The Ir_Zr defect in monoclinic ZrO2 [No. 14] (charge +1, spin 1, about C1 symmetry, nucleus: Zr with 7 O at 2.04 to 2.39 Å, 3.37 Å from the atom with the most spin) was studied in PBEsol on HSE06 geometries (remark: hardly checked against measurements for such a metal; the ground state is unsure; the isotropic part is numerically unsure by about 3 MHz; the isotropic part lacks core polarization), where its isotropic ⁹¹Zr hyperfine coupling a equals -9.25 MHz.
The reaction Hf-N + H2 → Hf-H + H-N of one molecule with one Hf-N bond in amorphous Hf2Si2O5N2 (at one 2.05 Å bond picked for a low product, with the attacked Hf bonded to 3 N and 3 O, and the leaving N to 1 Si and 2 Hf at angles of 116° and 130° to the bond) was studied in r2SCAN+rVV10 (remark: not checked against measurements; a learned potential made the glass; the search is unsure in glasses with a metal), where its energy of the molecule beside the bond before it reacts (relative to the free gas and the empty glass) equals 0.36 eV.
the Ti(CH3)Cl3* + SiH3* → Ti(CH3)Cl2* + SiH3Cl* step on the (0001) surface of Ti5Si3 with mixed Si/Ti termination was studied in harmonic transition-state theory on rev-vdW-DF2 (remark: this method missed its lab check on barriers; the program warned about an electronic state; no saddle was found on the path), where its log10 of the backward rate constant in s⁻¹ (300 °C, per site at unit coverages) equals 0.3.
an excess fluorine atom in a-WN (mean across simulation boxes, uncorrected for zero-point motion) was studied in PBEsol on rescaled r2SCAN geometries (remark: not checked against measurements; a cell of the glass isn't fully settled; the settled glass's own saddles weren't calculated, which makes the barrier unsure; for H in metallic glasses such barriers are mostly above the measured ones; a learned potential made the glass), where its activation energy of permeation (per atom, from F2 gas) equals 0.20 eV.